GeHfO4 in Amm2
functional: GGA-PBEsol
density: 3.710 g/cm³
lattice constant a: 9.336 Å
lattice constant c: 10.09 Å
mean distance from the Hf site to its 4 nearest neighbours: 1.928 Å

ZrV2Se4Te2 in P3m1, spins alternating (10-10) planes
functional: rev-vdW-DF2
density: 6.148 g/cm³
mean distance to the nearest neighbour: 2.606 Å

Li3BiSe4 in Cmmm
functional: GGA-PBEsol
density: 5.559 g/cm³
mean distance to the nearest neighbour: 2.744 Å
lattice constant a: 6.318 Å
lattice constant b: 11.13 Å
lattice constant c: 4.634 Å
mean distance from the Li site to its first shell of neighbours: 2.758 Å

CrSb2O6 in P42/mnm
functional: r²SCAN
density: 6.214 g/cm³
mean distance to the nearest neighbour: 2.023 Å
lattice constant a: 4.701 Å
lattice constant c: 9.467 Å
mean distance from the Cr site to its 6 nearest neighbours: 2.018 Å

Pb4S2SeTe in I-42m
functional: r²SCAN
density: 5.762 g/cm³
mean distance to the nearest neighbour: 2.909 Å
lattice constant a: 6.885 Å
lattice constant c: 13.37 Å
mean distance from the Pb site to its 4 nearest neighbours: 2.958 Å

Ni7Al2 in P-3m1
functional: GGA-PBEsol
density: 7.869 g/cm³
mean distance to the nearest neighbour: 2.401 Å
lattice constant a: 3.949 Å
lattice constant c: 7.263 Å
mean distance from the Ni site to its first shell of neighbours: 2.487 Å

Pd3In7 in Im-3m, +1.2% uniaxial strain along [001]
functional: r²SCAN
density: 8.610 g/cm³
mean distance to the nearest neighbour: 2.794 Å
shortest distance from Pd to its first shell of neighbours: 2.778 Å
longest distance from Pd to its first shell of neighbours: 2.927 Å
mean transverse strain: -0.317 %

SrScS2 in Imma, C2/m order
functional: r²SCAN
density: 3.691 g/cm³
mean distance to the nearest neighbour: 2.737 Å
lattice constant a: 7.888 Å
lattice constant b: 11.23 Å
lattice constant c: 7.993 Å